DFT results

Cu3Te2 (P-3m1) by PBEsol+D3(BJ) => volume 17.9 Å³/atom
GeHfO3 (P2_1/m) by r2SCAN meta-GGA => volume 13.5 Å³/atom
Sn4Ge7Pb (P3m1) by GFN1-xTB (tight binding) => volume 28.3 Å³/atom
Sr6AsN (C2/m), -3% uniaxial strain along [100] by r²SCAN+D3(BJ)-ATM => volume 39.1 Å³/atom
Ba2Ir2Zn (Immm) by r²SCAN+D3(BJ)-ATM => volume 24.7 Å³/atom
ordered Ta0.5Nb0.5AsP (P1) by DFT (PBEsol) => volume 16.6 Å³/atom
Au3Zn2Al (Cmmm), at 5 GPa by r2SCAN meta-GGA => volume 15.2 Å³/atom
LuScCu2O4 (P-3m1) by MACE-MPA-0+D3(BJ) (machine-learned potential) => volume 13.6 Å³/atom
Sc2MnCo2Sn (P-3m1) by DFT (PBEsol) => volume 15.1 Å³/atom
ordered In0.5Ga0.5As0.5Sb0.5 (P2_1/m) by HSE06 hybrid DFT => volume 24.5 Å³/atom
NiCuAg3 (Cm), at 8 GPa by AM05 => volume 13.7 Å³/atom
NiPdAu2In8 (I4/mmm) by r2SCAN meta-GGA => volume 22.1 Å³/atom